Computed values

[HSE] Na5GaGe2 (space group P21/m): calculated least direct gap = 0.99 eV
[r²SCAN] CoFe₁₂Ge₃ (space group #221): density = 8.19 g/cm³, energy above competing phases = 64 meV/atom, cohesive energy = 4.55 eV/atom, states at Fermi level = 0.68 per eV per atom
[HSE] Cu₆CaO₈ (space group #225) (remark: the magnetic order is undecided): largest atomic moment = 0.68 μB, magnetisation = 0.12 T, lead of parallel spins over the best other order = -7 meV per magnetic atom
[r²SCAN+rVV10] GaSc₄Te (space group #62) (remark: the magnetic order is undecided): magnetic moment = 0.09 μB per atom
[r²SCAN+rVV10] Pd4Ag7Au (space group P-1), (122) surface: work function = 4.78 eV
[a hydrogen-like model (on r²SCAN's band mass)] AlIn₃O₆ (space group #148), Ag interstitial (remark: a hydrogen-like estimate): defect's donor level, below the conduction-band bottom = 0.03 eV
[r²SCAN+rVV10] Ga₅Ti₂Zr (space group #127), (110) facet: surface energy = 1.76 J/m²
[r²SCANh] SbAs₃Te₆ (space group #8): volume = 32.0 Å³ per atom
[GGA-PBEsol] Sc₅Ge₃ (space group #193): magnetic moment = 0.00 μB per atom
[r²SCAN] AlTa₂C MAX phase (space group #194): volume = 14.3 Å³ per atom
[r²SCAN] Pr₂H₄Te (space group #166): density = 6.12 g/cm³, energy above competing phases = 5 meV/atom
[r²SCAN+rVV10] Ta₇S₁₂ (space group #12): formation energy = -1.24 eV per atom